DFT results

## C8H12S4 in P-1, No. 2
rVV10 results
remark: doubtful
directionally averaged hole effective mass (harmonic mean): 2.030 m0

## O1-NiO2, -1.6% uniaxial strain along [1-100]
r²SCAN+rVV10 results
remark: doubtful
directionally averaged hole effective mass (harmonic mean): 3.204 m0

## Pb4H6Cl10Si4 in P-1, No. 2, at 1.5 GPa
r²SCAN+D3(BJ) results
remark: doubtful
directionally averaged hole effective mass (harmonic mean): 0.839 m0

## C2H6Se2 in P212121, No. 19
r²SCAN+rVV10 results
directionally averaged hole effective mass (harmonic mean): 2.558 m0

## CsZnInCl6 in P312, No. 149
PBEsol results
remark: doubtful
directionally averaged hole effective mass (harmonic mean): 2.997 m0

## Ag2SiO3 in P212121, +0.8% uniaxial strain along [010]
PBEsol results
directionally averaged hole effective mass (harmonic mean): 1.674 m0
E_strained − E_unstrained: 0.048 meV per atom
uniaxial stress (+ tensile, − compressive): 0.324 GPa

## Hg2Cd3Se3Te2 in Cm, No. 8
r2SCAN results
remark: doubtful: the gap is so narrow that the bands may be inverted
directionally averaged hole effective mass (harmonic mean): 0.072 m0

## Sr2SnI6 in R-3m, No. 166
HLE17 results
directionally averaged hole effective mass (harmonic mean): 2.450 m0

## SrSnSe2 in Cm
r2SCAN results
directionally averaged hole effective mass (harmonic mean): 0.153 m0

## MgCdZnSnS4 in I-4, No. 82
LDA results
directionally averaged hole effective mass (harmonic mean): 0.712 m0

## CsKPdSi2 in P-6m2, No. 187
r2SCAN results
remark: doubtful
directionally averaged hole effective mass (harmonic mean): 0.657 m0

## ZrSn2PtSe8 in P2/m, No. 10
r²SCAN+D3(BJ) results
directionally averaged hole effective mass (harmonic mean): 0.496 m0

## InAlB2N4 in I-42m, No. 121
LDA results
remark: doubtful
directionally averaged hole effective mass (harmonic mean): 0.633 m0

## C16H8O3 in P212121
HSE06+D3(BJ) results
remark: doubtful
directionally averaged hole effective mass (harmonic mean): 5.660 m0

## ZrTiNi2Si2 in P-4m2, No. 115
r2SCAN results
directionally averaged hole effective mass (harmonic mean): 0.795 m0
Hill shear modulus: 95.27 GPa
isotropic Young's modulus in the Voigt–Reuss–Hill (VRH) scheme: 239.0 GPa
C11: 294.5 GPa
C12: 93.68 GPa

## Y2C3N6 in C2/m, No. 12, -2.4% biaxial strain in the (001) plane
SCAN results
remark: doubtful
directionally averaged hole effective mass (harmonic mean): 1.559 m0

## TlPbCl3 in Pnma
PBEsol results
directionally averaged hole effective mass (harmonic mean): 0.806 m0

## Bi2WO6 in Aea2, +2% biaxial strain in the (100) plane
PBEsol results
directionally averaged hole effective mass (harmonic mean): 3.287 m0
E_strained − E_unstrained: 4.184 meV per atom
direction-averaged in-plane stress σip (positive for tension): 2.341 GPa

## Sb3NbO7 in C2221
mBEEF results
directionally averaged hole effective mass (harmonic mean): 0.946 m0

## LiBrF6 in R-3m, No. 166
r2SCAN results
directionally averaged hole effective mass (harmonic mean): 1.344 m0

## BaPdS2 in Cmcm, No. 63, -3% biaxial strain in the (001) plane
PBEsol results
remark: doubtful
directionally averaged hole effective mass (harmonic mean): 1.091 m0

## alpha-WO3 in P4/nmm, No. 129, +2.25% shear strain between [100] and [001]
vdW-DF3-opt2 results
remark: doubtful
directionally averaged hole effective mass (harmonic mean): 1.674 m0

## Cd3ZnSe4 in R3m
BEEF-vdW results
directionally averaged hole effective mass (harmonic mean): 0.166 m0

## C2H6Cl5TaTe in Cmc21, at 1 GPa
r²SCAN+rVV10 results
directionally averaged hole effective mass (harmonic mean): 1.498 m0